Computed values

Task: estimate the BLYP result for neutral La on the Au site in AuLa2Ge in P4/mmm, tetragonal (vs. pure elements, 32 atoms/cell) (remark: doubtful: it includes the strain energy of another functional's geometry).
Answer: ΔEf 3.21 eV

Q: What does DFT-PBEsol give for AlInSe2(010) in Cc, monoclinic (slab thickness = 4.3 Å)?
A: The electron affinity χ is 3.47 eV.

Q: What does DFT (r2SCAN) give for the (100) surface of Fe10Si in C2/m (14.9 Å film)?
A: The E_vac − EF is 3.92 eV.

Task: estimate the hybrid DFT (HSE06) result for neutral Nb on the Mo site (next to 6 Nb and 2 Ti) in Mo6Nb5Ti in Immm, orthorhombic (vs. pure elements, 24 atoms/cell) (remark: doubtful: it includes the strain energy of another functional's geometry).
Answer: ΔEf 0.28 eV

Task: estimate the DD-PBE0 result for AlGa2InAs4 in C2, monoclinic.
Answer: theoretical band gap Eg 1.10 eV

Task: estimate the DFT-PBEsol result for the neutral Fe vacancy in SnFe3Hf2 in P63/mmc, hexagonal (36-site supercell).
Answer: near-Fermi-level density of states (DOS, window half-width ≈ 0.4 eV) 0.744 states/eV per atom, degree of spin polarisation around EF -9.81 % and maximum local spin moment 1.744 Bohr magnetons

Q: What does r²SCAN+D3(BJ) give for Ge7Si3C4 in Cm, monoclinic?
A: The near-Fermi-level density of states (DOS, window half-width ≈ 0.4 eV) is 0.141 states/eV per atom.

Task: estimate the DFT (r2SCAN) result for D019 YMg3.
Answer: near-Fermi-level density of states (DOS, window half-width ≈ 0.4 eV) 0.708 states/eV per atom

Task: estimate the hybrid DFT (HSE06) result for Ca2SiTe3Se in Amm2, orthorhombic (remark: doubtful: it includes the strain energy of another functional's geometry).
Answer: ΔEf -0.95 eV/atom

Q: What does DFT-PBEsol give for AgRh2Sc3 in P4/mmm, tetragonal?
A: The elastic modulus C44 is 51.19 GPa, the Poisson's ratio (Voigt–Reuss–Hill average) is 0.346, the longitudinal sound velocity vl (polycrystalline) is 4.951 km/s, the aggregate shear-wave velocity VS is 2.399 km/s and the θD from the mean sound velocity is 310.6 K.

Task: estimate the LDA (VWN) result for Na2KP(110) in Fm-3m, cubic (slab thickness = 12.7 Å) (remark: doubtful: it includes the strain energy of another functional's geometry).
Answer: surface energy per unit area 0.50 J/m²

Task: estimate the DFT-PBEsol result for Sn5Pt2(10-11) in R-3m, rhombohedral (slab thickness = 11.7 Å).
Answer: theoretical band gap Eg 0.00 eV

Task: estimate the hybrid DFT (HSE06) result for a sheet of CrPS3Te.
Answer: electron affinity χ 4.69 eV

Task: estimate the r²SCAN+rVV10 result for a sheet of VMo2Se6 in Cm, monoclinic (layer count 1).
Answer: theoretical band gap Eg 0.26 eV

Q: What does MACE-MPA-0 (machine-learned potential) give for a neutral H interstitial in Ru2Sr3LiO9 in P-3, trigonal (vs. pure elements, 45 atoms/cell)?
A: The ΔEf is -1.19 eV.

Task: estimate the DFT-PBEsol result for the neutral Zr vacancy in Pd2ZrSr in P4/mmm, tetragonal (32-site supercell).
Answer: near-Fermi-level density of states (DOS, window half-width ≈ 0.4 eV) 0.609 states/eV per atom

Task: estimate the DFT-PBEsol result for neutral Ba on the In site in InOsBa2O6 in Fm-3m, cubic (vs. pure elements, 40 atoms/cell) (remark: not the ground state).
Answer: ΔEf 0.13 eV

Q: What does DFT (LDA) give for a C substitutional on N in Ni2PdFeN in P4/mmm, tetragonal (1 out of 6) (remark: doubtful: it includes the strain energy of another functional's geometry)?
A: The energy of substitution is 1.95 eV.

Task: estimate the TASK result for Zn2AgPd8(010) in Immm, orthorhombic (slab thickness = 10.3 Å).
Answer: E_vac − EF 4.34 eV

Task: estimate the optPBE-vdW result for SnIn5Ag2 in Cm, monoclinic (remark: doubtful: it includes the strain energy of another functional's geometry).
Answer: ΔEf 0.08 eV/atom

Task: estimate the hybrid DFT (HSE06) result for Pb2AcNaS4(100) in I4/mmm, tetragonal (slab thickness = 8.9 Å).
Answer: mean nearest-neighbour distance 2.906 Å, slab thickness between the outermost nuclei 5.933 Å and minimum nearest-neighbour distance 2.867 Å

Task: estimate the DFT (r2SCAN) result for Sb substituting for Nb (site 3 of 3) in HfNb3CN2 in C2 (1 in 15).
Answer: lattice parameter a 6.325 Å, cell parameter along the b axis 8.881 Å, unit-cell parameter c 4.497 Å, mean distance between the dopant and its 4 nearest neighbours 2.385 Å and relative change in mean atomic volume 1.582 %

Q: What does DFT-PBEsol give for Hg2Cd3SeTe4 in Imm2, orthorhombic?
A: The Voigt–Reuss–Hill shear modulus is 14.00 GPa, the Young's modulus E in the Hill approximation is 37.91 GPa, the Poisson's ratio (Voigt–Reuss–Hill average) is 0.354, the longitudinal sound velocity vl (polycrystalline) is 3.046 km/s, the aggregate shear-wave velocity VS is 1.449 km/s and the θD from the mean sound velocity is 151.2 K.

Task: estimate the DFT (r2SCAN) result for the neutral Sr vacancy (15-fold site) in AlZn3Sr3 in P-1, triclinic (28-site supercell).
Answer: near-Fermi-level density of states (DOS, window half-width ≈ 0.4 eV) 0.631 states/eV per atom

Task: estimate the hybrid DFT (HSE06) result for a (010) film of Au4PdSc (around 9 Å in thickness, indices relative to the ordered structure's axes).
Answer: E_vac − EF 4.80 eV

Q: What does DD-PBE0 give for the neutral Br vacancy (site 2 of 2) in SnSrK2Br6 in R3, rhombohedral (30-site supercell) (remark: doubtful)?
A: The theoretical largest Eg near the Fermi energy is 2.731 eV.

Task: estimate the hybrid DFT (HSE06) result for an Ag substitutional on Mg in Sn2BeMgAs4 in I-4, tetragonal (1 out of 4) (remark: doubtful: it includes the strain energy of another functional's geometry).
Answer: energy of substitution 2.06 eV

Task: estimate the sX-LDA result for CdCN2(11-20) in R-3m, rhombohedral (slab thickness = 12.3 Å).
Answer: theoretical direct gap Eg,dir 2.878 eV

Task: estimate the DFT (r2SCAN) result for BiSnAuAg4Sb in I212121, orthorhombic.
Answer: mass per unit volume 10.53 g/cm^3, mean nearest-neighbour distance 2.982 Å, lattice parameter a 6.124 Å, cell parameter along the b axis 6.148 Å, unit-cell parameter c 18.05 Å and avg. distance from Sb to its 12 NNs 3.108 Å

Q: What does GW (G0W0 from r²SCAN) give for a neutral H interstitial in ZrV2MnO6 in R3, rhombohedral (40-site supercell) (remark: doubtful)?
A: The theoretical largest Eg near the Fermi energy is 0.836 eV and the theoretical energy gap between occupied and unoccupied states is 0.836 eV.

Task: estimate the DFT-PBEsol result for a C substitutional on O (next to 2 Mg and 2 Ti) in karrooite (Ti2MgO5) (1 out of 30).
Answer: energy of substitution 9.26 eV

Q: What does DFT-PBEsol give for Cu substituting for Rh in SrRhNiGa2 in I-4m2 (1 in 5)?
A: The energy of substitution is 1.17 eV.